Simulation summary

K₂CuZnF₆ (P4/mbm) by r2SCAN+U -> calculated band gap Eg 2.70 eV
MgPdAuGa (Pmmm) by r2SCAN -> ηQ(Pd) 0.07
ScAuGe (P-62m) by r2SCAN -> principal EFG component Vzz at the Au site -9.28 ×10²¹ V/m², ηQ(Au) 0.73
Cr₂Fe₃Ge₂ (R3m) by r2SCAN + spin-orbit coupling -> magneto-crystalline anisotropy energy density K_MCA -0.029 MJ/m³, magnetic anisotropy ΔE -0.0034 meV per magnetic atom
AgGeSiP₃ (Cm), Sb_Ge by HSE06 -> acceptor ionization energy (−1/0) 0.04 eV, trap depth Ec − Et (−1/0) 0.27 eV
Ti₅NbIr₆ (Immm) by r2SCAN -> ηQ(Nb) 0.28
KAgHgBr₅ (C2/c) by r2SCAN+rVV10 -> principal EFG component Vzz at the Hg site 21.8 ×10²¹ V/m², ηQ(Hg) 0.20, Hg NQCC (absolute value) 204 MHz, frequency of the uppermost Hg NQR line 103 MHz
Ni3Pt2 (R-3m) by r2SCAN -> perceptual lightness L* 88, a* value 0.00, CIELAB b* 3, C*ab 3
Ba₃Sn₂O₇ (I4/mmm), holes by HSE06 + spin-orbit coupling -> thermopower S with 1e+18 carriers/cm³ at 300 K 738 μV/K, thermopower S with 1e+19 carriers/cm³ at 300 K 540 μV/K, thermopower S with 1e+20 carriers/cm³ at 300 K 343 μV/K, thermopower S with 1e+21 carriers/cm³ at 300 K 154 μV/K
C₁₃H₁₁N (Pc) by r2SCAN+rVV10 shifted to the HSE06 gap -> Abbe number Vd 7.9
CuHg₂BS₄ (I4̄), V_S by HSE06 (remark: further charges may be stable) -> trap level Et − Ev (0/+2) 0.39 eV, trap depth Ec − Et (0/+2) 0.86 eV
rhombohedral LaAlO3 (R-3c), F on O's site next to Sr on La's site by PBE0 -> trap level Et − Ev (0/+1) 0.46 eV
CuHg₂GaS₄ (I4̄), Mn_Cu, in the growth that favours it most by r2SCAN with HSE06 band edges (remark: further charges may be stable) -> formation energy with the Fermi level at midgap -0.18 eV
LaCeZn₂As₂O₂ (P4mm) by r2SCAN -> principal EFG component Vzz at the La site 8.42 ×10²¹ V/m², ηQ(La) 0.08, La NQCC (absolute value) 42.0 MHz, frequency of the uppermost La NQR line 8.98 MHz, principal EFG component Vzz at the Zn site -0.79 ×10²¹ V/m², ηQ(Zn) 0.53
4H-ZnS (P6₃mc), holes by HSE06 + spin-orbit coupling -> maximum S²σ/τ at 300 K for abs(S) ≥ 100 μV/K 10 ×10¹⁰ W/(m K² s)
Na₂CrH₅ (Pnma) by r2SCAN -> minimum magnon velocity v_min 3.6 km s⁻¹
Ca3In2As4 (Pnnm), interstitial As by HSE06 -> trap level Et − Ev (−1/+1) 0.36 eV, trap depth Ec − Et (−1/+1) 0.52 eV
Ag₂NiMn₂S₆ (C2/m) by r2SCAN -> antiferromagnetic transition temperature 147 K, mean-field transition temperature TMF 267 K, asymptotic Curie temperature -29 K, max. magnon speed 13 km s⁻¹, minimum magnon velocity v_min 3.2 km s⁻¹
PtTeCl (P4₂/mmc) by r2SCAN+rVV10 -> luminous transmittance of a 10 nm thick film 48 %
BaGe₄O₉ (P321), Fe_Ge, site 1a at 0 0 0, in the growth that favours it most by r2SCAN with HSE06 band edges (remark: further charges may be stable) -> formation energy (charge +1, Fermi level at VBM) -0.98 eV, formation energy (charge 0, Fermi level at VBM) 0.98 eV
LaSb₅O₁₂ (R3̄m), holes by HSE06 + spin-orbit coupling -> thermopower S with 1e+18 carriers/cm³ at 600 K 777 μV/K, thermopower S with 1e+19 carriers/cm³ at 600 K 578 μV/K, thermopower S with 1e+20 carriers/cm³ at 600 K 381 μV/K, thermopower S with 1e+21 carriers/cm³ at 600 K 188 μV/K
BaPt4Ge12 (Im-3) by r2SCAN -> principal EFG component Vzz at the Pt site 4.07 ×10²¹ V/m², ηQ(Pt) 0.00
Zr₁₈.₁₈Al₁₈.₁₈O₆₃.₆₄ glass (at.%), Agᵢ, mean over sites by HSE06 (remark: this method missed its lab check; a learned potential made the glass; only 3 of 6 sites gave a value; often inside a band) -> vertical charge transition level above the VBM, charge +1 to +2 -0.46 eV, vertical defect level below Ec, charge state +1 to +2 5.65 eV
NASICON-type NaHf₂(AsO₄)₃, Na_Hf, in the growth that favours it most by r2SCAN with HSE06 band edges -> formation energy (charge -1, Fermi level at VBM) 8.02 eV, formation energy (charge -2, Fermi level at VBM) 10.02 eV, formation energy (charge -3, Fermi level at VBM) 12.23 eV